DFT results

PBE0-D3(BJ)//ωB97X-D3(BJ) predicts that the gas-phase ion-pair formation e⁻ + Zn(Me-amd)2 → Zn(Me-amd)⁺ + Me-amd⁻ + e⁻ (Me-amd: N,N'-dimethylacetamidinato) (remark: not checked against measurements) has a reaction threshold energy from thermochemistry at 0 K of 8.56 eV.
r²SCAN+rVV10 predicts that bis(cyclopentadienyl)cobalt adsorbed on Cu2O(100) with 5.6 bridging OH per nm² (a model of copper's native oxide) (1.43 nm² cell) has a change in surface dipole moment per simulation cell upon adsorption (positive when its positive end faces outward) of 0.21 e Å, a zero-point energy correction to the adsorption energy of 0.03 eV and a harmonic entropy change of adsorption, ΔS_ads(250 °C, 1 bar) of -170 J/(mol K).
r²SCAN + Landauer transport gives the hcp Ru(0001) / Mo-terminated A15 Mo3Al(001) junction (stacking from bottom to top, 15:4 coincidence cell, strain ≤ 1.7%, close-packed rows rotated by 14° from one crystal to the next) (remark: this method missed its lab check on sharp joins of pure metals; an idealized interface; a lower structure may exist) a resistance-area product of 1.74 fΩ m², a mean electron reflectance for upward incidence from the lower Ru of 79.8 %, a mean backscattering probability for electrons from the upper Mo3Al of 38.0 % and a Landauer conductance per unit area of 0.3378 ×10¹⁵ S/m².
RPBE//rev-vdW-DF2 gives the reaction chain-C6* → CCCC* + C2* on Al/Ni-terminated NiAl(110) (chain-C6: a chain of bare carbon atoms) an E_a from the adsorbed reactant of 1.53 eV.